| compound | symmetry | system | method | remark | average of the 9 shortest interatomic distances from the Al site [Å] |
|---|---|---|---|---|---|
| AlHBr | Immm | fixed TlHBr cell | DFT-PBEsol | doubtful | 3.339 |